{"compound": "TiV2MoO6", "space_group": "R3", "method": "DFT (r2SCAN)", "remark": "doubtful", "magnetic moment [μB/atom]": 0.20}
{"compound": "MnSi4", "space_group": "I4/mmm", "method": "DFT (LDA)", "magnetic moment [μB/atom]": 0.07}
{"compound": "CrNi3", "space_group": "Pm-3m", "system": "on the lattice of CrIr3", "method": "SCAN+rVV10", "remark": "doubtful: the cells may be in different spin or electronic states, so their differences needn't come from the stated change", "magnetic moment [μB/atom]": 1.17}
{"compound": "Na3MnH6", "space_group": "R-3", "system": "-3.6% biaxial strain in the (11-20) plane, other dimensions held", "method": "PBEsol+SOC", "magnetic moment [μB/atom]": 0.20}